Ca₅Mg₄In in P4/mmm by r2SCAN => optical dielectric constant (real part, 633 nm) -7.6, imaginary relative permittivity (2nk) at 633 nm 10
Ti₃Te in Pm-3m by r2SCAN => average net Bader charge per Ti atom 0.57 e, average net Bader charge per Te atom -1.70 e
V4Ru5Ir in C2/m by r2SCAN => Im ε_inter at ħω = 3 eV 37, Im ε_inter at ħω = 5 eV 10
NiPtBi in P-3m1 by r2SCAN+rVV10 => electronic density of states at the Fermi level N(E_F) 0.62 per eV per atom
ScNi₂Ga₃ in P6/mmm by r2SCAN => electronic density of states at the Fermi level N(E_F) 0.41 per eV per atom
VCuZn₂ in P4/mmm by r2SCAN => E_form -0.1 eV per atom
PtAuSn₂ in P-3m1 by r2SCAN => average net Bader charge per Pt atom -0.98 e, average net Bader charge per Au atom -0.63 e, average net Bader charge per Sn atom 0.81 e
Sc₄PtCu₂Al in R-3m by r2SCAN => L* value 74, colour parameter a* 1, b* coordinate in CIELAB colour space 5, CIELAB chroma 5
Dy₆Mn₂₃ in Fm-3m by r2SCAN => Dy 5d PDOS at E_F (states/eV/Dy atom) 0.54, Mn 3d PDOS at E_F (states/eV/Mn atom) 0.25
LaYPdAu in F-43m by r2SCAN => plasma frequency 5.01 eV, Fermi velocity v_F (rms) 5.51 ×10⁵ m/s, ρλ 11.5 ×10⁻¹⁶ Ω m²
La₂Rh₉B₆ in P6/mmm by r2SCAN => B_0 211 GPa
hexagonal zinc metatitanate by r2SCAN => Pugh ratio (K/G) 3.09, v_l 7.31 km/s, sound velocity v_T (shear mode) 3.47 km/s, average sound speed v_avg 3.91 km/s, Debye temperature 535 K, glass limit of κ_lat 1.7 W/mK
MnRhPtGa in I-4m2 by r2SCAN => R(450 nm) 59 %, R(550 nm) 58 %, R(633 nm) 56 %, R(650 nm) 56 %
Hf₃Co₆Al₂ in Im-3m by r2SCAN => local magnetic moment on Hf -0.20 μ_B, local magnetic moment on Co 1.09 μ_B, local magnetic moment on Al -0.06 μ_B
Y4C2BiS in P-6m2 by r2SCAN => volume-normalised absorption cross-section of a small spherical particle in water over 400–700 nm 21 μm²/μm³, volume-normalised absorption cross-section of a small spherical particle in water over 700–1350 nm 7.7 μm²/μm³
palladium(II) selenide in P4₂/mmc by r2SCAN => ⟨V_Bader⟩(Pd) 20.9 Å3, ⟨V_Bader⟩(Se) 22.8 Å3